First-principles data

MgRh2Se4 (Fd-3m)
functional: r2SCAN+rVV10
mass density: 6.12 g/cm^3
E_hull (compound itself excluded from the hull): 54 meV/atom
atomisation energy per atom: 4.21 eV/atom

Ga2Te5 (Pnnm)
functional: r2SCAN+rVV10
mass density: 5.60 g/cm^3
E_hull (compound itself excluded from the hull): 9 meV/atom
atomisation energy per atom: 2.93 eV/atom
measured: Ga2Te5 (tetragonal, I4/m): density = 5.85 g/cm³ (single crystal, directly measured density)